- amorphous GeS₂ network, reaction Ge-S + H2S → Ge-SH + H-S of one molecule with one Ge-S bond, scission of a representative 2.21 Å bond, with 4 S around the attacked germanium and 2 Ge subtending 98° at the leaving sulfur: transition-state theory on r2SCAN+rVV10 (remark: not checked against measurements; a learned potential made the glass; may be several orders of magnitude too high; no tunnelling or back reaction) intrinsic rate constant at 25 °C with the molecule in place at the bond (log10 of the value in s⁻¹) -3.6, log10 of the rate in s⁻¹, normalized per bond, at the equilibrium gas loading for 1 bar and 25 °C -17.9
- TiN (space group Fm3̄m), open step (edge ∥ [112̄]) on the (111) surface (Ti termination), (243) vicinal, unreconstructed one-layer step, 8.9 Å wide terraces, PBEsol lowest-energy edge termination at midpoint chemical potentials, least-coordinated Ti having 3 neighbours, Δn(N) = +1 per period vs. bulk and terraces, N site with 4 neighbours within 2.53 Å: DFT-PBEsol outward displacement from the bulk position normal to the vicinal surface -0.04 angstrom, mean bond-length relaxation (d − d_bulk)/d_bulk -4.0 %
- Rh (space group Fm3̄m), cleavage along a (111) plane doped with W at Rh sites, W coverage 4.0 atoms nm⁻² or 1 per 4 primitive 1×1 cells, no net cell charge, cleavage through a 2.19 Å interlayer gap: r2SCAN+rVV10 on r2SCAN geometries (remark: not checked against measurements; r2SCAN probably overstates the clean faces' magnetism) change in the work of rigid separation from the pure host value, per tungsten atom 0.77 eV, maximum traction under rigid separation (estimated at the r2SCAN peak-traction opening) 40.0 GPa, relative change in cohesive strength vs. the pure crystal (estimated at the r2SCAN peak-stress separation) 7.8 %
- zinc-blende GaP (space group F4̄3m), zinc-on-gallium substitution paired with an interstitial hydrogen atom, charge -1, spin 1/2, about Cs symmetry, nucleus: P with 1 H at 1.51 Å, 3 Ga at 2.34 to 2.58 Å and 1 Zn at 2.42 Å, 2.58 Å from the atom with the most spin: DD-PBE0 on HSE06 geometries (remark: this charge is never the stable one; the isotropic part lacks core polarization) isotropic ³¹P hyperfine coupling constant 366 MHz, b(³¹P) (A∥ = a + 2b) -18.5 MHz